Relaxed structures from a DFT study of SiFI adsorbed on Si-terminated HfSi(210) (axes b < c < a)

They can include metastable forms and reference structures, such as a clean host or a free molecule. Learned potentials proposed many of the starting structures, and made any amorphous part.

A slab (FHf24ISi25), relaxed in rev-vdW-DF2 with the first 20 atoms held:
51
Lattice="11.48 0 0 -4.7718 9.3161 0 0 0 22.5" pbc="T T F"
Si 0.788 1.233 6
Si 4.815 4.577 6
Si -1.598 5.891 6
Si 2.429 9.235 6
Hf 9.566 1.217 6.156
Hf 3.223 2.393 6.156
Hf 7.18 5.875 6.156
Hf 0.837 7.051 6.156
Hf 6.514 2.595 6.669
Hf 0.172 3.771 6.669
Hf 4.129 7.253 6.669
Hf -2.214 8.428 6.669
Si 4.923 0.411 6.825
Si 8.95 3.754 6.825
Si 2.537 5.069 6.825
Si 6.564 8.412 6.825
Si 2.329 3.303 8.543
Si 7.395 4.618 8.543
Si -0.057 7.961 8.543
Si 5.009 9.276 8.543
Hf 4.689 4.611 8.748
Hf 0.741 1.103 8.765
Hf -1.639 5.761 8.754
Hf 2.297 9.27 8.758
Hf 4.026 1.352 9.232
Hf 9.181 2.485 9.245
Hf 6.799 7.145 9.241
Hf 1.638 5.996 9.259
Si 4.069 7.178 9.349
Si 6.456 2.522 9.361
Si 0.078 3.755 9.385
Si -2.302 8.417 9.355
Hf 2.259 3.291 11.173
Hf 7.388 4.522 11.183
Hf -0.146 8.021 11.214
Hf 5.001 9.174 11.186
Si 4.967 3.317 11.334
Si -2.525 6.721 11.296
Si 2.596 7.962 11.315
Si -0.145 2.067 11.353
Hf 1.602 0.09 11.638
Hf 6.745 1.227 11.634
Hf 4.411 5.903 11.615
Hf -0.789 4.729 11.762
Si 9.036 2.512 12.049
Si 1.727 5.772 12.042
Si 3.991 1.222 12.053
Si 6.696 7.196 12.065
Si 0.373 7.194 13.614
I -0.982 5.156 14.684
F 1.336 7.497 14.887

A slab (FHf24ISi25), relaxed in rev-vdW-DF2 with the first 20 atoms held:
51
Lattice="11.48 0 0 -4.7718 9.3161 0 0 0 22.5" pbc="T T F"
Si 0.788 1.233 6
Si 4.815 4.577 6
Si -1.598 5.891 6
Si 2.429 9.235 6
Hf 9.566 1.217 6.156
Hf 3.223 2.393 6.156
Hf 7.18 5.875 6.156
Hf 0.837 7.051 6.156
Hf 6.514 2.595 6.669
Hf 0.172 3.771 6.669
Hf 4.129 7.253 6.669
Hf -2.214 8.428 6.669
Si 4.923 0.411 6.825
Si 8.95 3.754 6.825
Si 2.537 5.069 6.825
Si 6.564 8.412 6.825
Si 2.329 3.303 8.543
Si 7.395 4.618 8.543
Si -0.057 7.961 8.543
Si 5.009 9.276 8.543
Hf 2.295 9.278 8.749
Hf 0.739 1.109 8.762
Hf 4.686 4.616 8.758
Hf -1.646 5.767 8.755
Hf 4.035 1.337 9.248
Hf 9.175 2.483 9.248
Hf 1.645 5.996 9.232
Hf 6.786 7.144 9.25
Si 0.075 3.761 9.345
Si 6.456 2.526 9.393
Si 4.061 7.189 9.354
Si -2.318 8.42 9.352
Hf 2.235 3.373 11.172
Hf 7.38 4.537 11.191
Hf -0.165 7.981 11.211
Hf 4.993 9.192 11.188
Si -0.14 2.084 11.345
Si 4.972 3.363 11.342
Si -2.553 6.728 11.331
Si 2.569 7.978 11.297
Hf 1.583 0.08 11.644
Hf -0.784 4.75 11.628
Hf 4.35 5.916 11.629
Hf 6.748 1.246 11.765
Si 3.918 1.309 11.996
Si 9.066 2.563 12.05
Si 1.624 5.85 12.043
Si 6.656 7.2 12.071
Si -0.196 8.913 13.61
I 6.692 0.824 14.697
F -1.17 9.062 14.908

A slab (FHf24ISi25), relaxed in rev-vdW-DF2 with the first 20 atoms held:
51
Lattice="11.48 0 0 -4.7718 9.3161 0 0 0 22.5" pbc="T T F"
Si 0.788 1.233 6
Si 4.815 4.577 6
Si -1.598 5.891 6
Si 2.429 9.235 6
Hf 9.566 1.217 6.156
Hf 3.223 2.393 6.156
Hf 7.18 5.875 6.156
Hf 0.837 7.051 6.156
Hf 6.514 2.595 6.669
Hf 0.172 3.771 6.669
Hf 4.129 7.253 6.669
Hf -2.214 8.428 6.669
Si 4.923 0.411 6.825
Si 8.95 3.754 6.825
Si 2.537 5.069 6.825
Si 6.564 8.412 6.825
Si 2.329 3.303 8.543
Si 7.395 4.618 8.543
Si -0.057 7.961 8.543
Si 5.009 9.276 8.543
Hf 0.741 1.107 8.752
Hf 4.689 4.615 8.754
Hf -1.649 5.765 8.764
Hf 2.3 9.272 8.753
Hf 4.027 1.335 9.227
Hf 9.174 2.484 9.248
Hf 1.641 5.999 9.244
Hf 6.791 7.152 9.248
Si -2.31 8.415 9.347
Si 6.449 2.521 9.395
Si 0.076 3.764 9.352
Si 4.064 7.185 9.355
Hf 2.248 3.349 11.178
Hf 7.356 4.533 11.234
Hf -0.149 8.003 11.181
Hf 5.006 9.172 11.177
Si -0.095 2.075 11.321
Si 4.935 3.316 11.32
Si -2.533 6.747 11.351
Si 2.561 7.986 11.351
Hf 1.593 0.076 11.627
Hf -0.799 4.744 11.638
Hf 4.355 5.907 11.63
Hf 6.734 1.243 11.76
Si 3.961 1.211 12.03
Si 9.119 2.45 11.971
Si 6.651 7.224 12.05
Si 1.602 5.856 12.063
Si 7.886 3.771 13.636
I 6.678 1.634 14.721
F 8.865 4.09 14.9

A slab (FHf24ISi25), relaxed in rev-vdW-DF2 with the first 20 atoms held:
51
Lattice="11.48 0 0 -4.7718 9.3161 0 0 0 22.5" pbc="T T F"
Si 0.788 1.233 6
Si 4.815 4.577 6
Si -1.598 5.891 6
Si 2.429 9.235 6
Hf 9.566 1.217 6.156
Hf 3.223 2.393 6.156
Hf 7.18 5.875 6.156
Hf 0.837 7.051 6.156
Hf 6.514 2.595 6.669
Hf 0.172 3.771 6.669
Hf 4.129 7.253 6.669
Hf -2.214 8.428 6.669
Si 4.923 0.411 6.825
Si 8.95 3.754 6.825
Si 2.537 5.069 6.825
Si 6.564 8.412 6.825
Si 2.329 3.303 8.543
Si 7.395 4.618 8.543
Si -0.057 7.961 8.543
Si 5.009 9.276 8.543
Hf 0.735 1.113 8.751
Hf 4.692 4.623 8.759
Hf -1.65 5.769 8.755
Hf 2.304 9.266 8.762
Hf 4.02 1.33 9.21
Hf 9.181 2.475 9.238
Hf 1.645 6.005 9.245
Hf 6.788 7.144 9.245
Si 0.071 3.765 9.347
Si -2.318 8.419 9.341
Si 6.459 2.512 9.389
Si 4.068 7.184 9.408
Si 4.902 3.316 11.22
Hf 2.221 3.353 11.177
Hf 7.371 4.538 11.201
Hf -0.148 8.023 11.176
Hf 4.976 9.21 11.195
Si -0.14 2.087 11.332
Si -2.532 6.76 11.336
Si 2.563 8.002 11.379
Hf 1.581 0.095 11.612
Hf -0.798 4.756 11.627
Hf 6.722 1.278 11.755
Hf 4.356 5.873 11.773
Si 3.945 1.221 12.015
Si 9.082 2.533 12.03
Si 1.565 5.884 12.05
Si 6.657 7.245 12.026
Si 6.485 3.863 13.502
F 6.328 2.192 13.933
I 4.343 4.918 14.644

A slab (FHf24ISi25), relaxed in rev-vdW-DF2 with the first 20 atoms held:
51
Lattice="11.48 0 0 -4.7718 9.3161 0 0 0 22.5" pbc="T T F"
Si 0.788 1.233 6
Si 4.815 4.577 6
Si -1.598 5.891 6
Si 2.429 9.235 6
Hf 9.566 1.217 6.156
Hf 3.223 2.393 6.156
Hf 7.18 5.875 6.156
Hf 0.837 7.051 6.156
Hf 6.514 2.595 6.669
Hf 0.172 3.771 6.669
Hf 4.129 7.253 6.669
Hf -2.214 8.428 6.669
Si 4.923 0.411 6.825
Si 8.95 3.754 6.825
Si 2.537 5.069 6.825
Si 6.564 8.412 6.825
Si 2.329 3.303 8.543
Si 7.395 4.618 8.543
Si -0.057 7.961 8.543
Si 5.009 9.276 8.543
Hf 2.305 9.293 8.73
Hf 0.743 1.111 8.755
Hf 4.691 4.607 8.756
Hf -1.646 5.771 8.758
Hf 4.033 1.345 9.238
Hf 9.175 2.486 9.246
Hf 1.637 5.982 9.214
Hf 6.799 7.136 9.242
Si 0.07 3.759 9.347
Si 6.459 2.527 9.417
Si 4.073 7.175 9.374
Si -2.313 8.416 9.35
Si 2.504 7.967 11.138
Hf 2.242 3.363 11.177
Hf 7.375 4.545 11.204
Hf -0.167 8.001 11.181
Hf 4.974 9.204 11.178
Si -0.148 2.089 11.332
Si 4.96 3.33 11.38
Si -2.522 6.736 11.35
Hf 1.582 0.089 11.629
Hf -0.789 4.755 11.625
Hf 4.34 5.944 11.728
Hf 6.762 1.188 11.793
Si 3.954 1.225 12.034
Si 6.695 7.199 12.05
Si 9.05 2.57 12.051
Si 1.593 5.887 12.054
Si 4.042 7.812 13.595
I 1.977 9.281 14.511
F 5.069 8.481 14.679
